Calculated properties

scandium nitride (Sc6N) [P-31m]; DFT-PBEsol; electronic density of states near the Fermi level (within about 0.2 eV): 1.615 states/eV per atom
tantalum silicide (Ta8Si) [I4/mmm]; DFT-r2SCAN; electronic density of states near the Fermi level (within about 0.2 eV): 0.786 states/eV per atom
intermetallic HfIr6Sn [P4/mmm]; DFT (LDA); electronic density of states near the Fermi level (within about 0.2 eV): 0.772 states/eV per atom
TaNiB [Cmcm], at 8 GPa; DFT-HSE06; electronic density of states near the Fermi level (within about 0.2 eV): 0.231 states/eV per atom
intermetallic TiZn2Al5 [C2/m], +1% (010) biaxial strain; DFT-HSE06; electronic density of states near the Fermi level (within about 0.2 eV): 0.247 states/eV per atom; elastic strain energy: 1.762 meV/atom; mean biaxial stress (tension positive): 1.742 GPa
intermetallic Fe5Co2Ni [I4/mmm], -2% (001) biaxial strain; DFT-r2SCAN; electronic density of states near the Fermi level (within about 0.2 eV): 0.576 states/eV per atom; spin polarization near the Fermi level: -56.36 %; max. atomic spin moment ms: 2.967 μ_B; mean biaxial stress (tension positive): -5.499 GPa
SnCdTeSe [P4/mmm], pressure: 2 GPa; DFT-HSE06; electronic density of states near the Fermi level (within about 0.2 eV): 0.130 states/eV per atom
intermetallic U2Ti [P6/mmm]; optB88-vdW; electronic density of states near the Fermi level (within about 0.2 eV): 1.532 states/eV per atom; mean magnitude of the group velocity on the Fermi surface: 2.129 10⁵ m/s